crystal & system & functional & remark & O 1s BE shift (initial state only) vs. mean O BE of the defect-free film [eV] & initial-state ΔBE(O 1s) vs. the same atom without the defect [eV] \\
\hline
melt-quenched amorphous InGaZnO4 (quench rate 270 K/ps) & O atom (bonded to 1 In and 2 Ga; 3.45 Å from the defect) at interstitial H (charge +1; as a hydroxyl; nearest metals Zn at 2.6 Å, In at 2.6 Å, In at 2.7 Å, Ga at 3.4 Å and Ga at 3.4 Å) & r2SCAN meta-GGA & not checked against measurements; a learned potential made the glass; without the cell's charged background, about 0.2 eV higher per unit of positive charge; with the core hole its sign may differ & 0.43 & 0.04 \\